Simulation summary

interstitial O near the interface of SiO2 on Si3N4 (0.5 Å into the amorphous Si3N4 from interface 1, bonded to 2 Si at charge +1, bonded to 2 Si at charge -2) was studied in r2SCAN (remark: one site in one model; shallow levels aren't counted; the defect moves or rebonds away from this site; its depth differs with its charge), where its stable charge with the Fermi level at the VBM of amorphous Si3N4 equals 0.00 e and its stable charge with the Fermi level at the CBM of amorphous Si3N4 equals -2 e.